Task: estimate the r²SCAN+rVV10//rev-vdW-DF2 result for the reaction Ni(CH2CHCH2)(Cp)* + H* → Ni(Cp)* + CH3CHCH2* on Si-terminated NiSi2(111) (remark: this method puts whole depositions too far uphill).
Answer: reaction energy at infinite separation of the adsorbed species -1.35 eV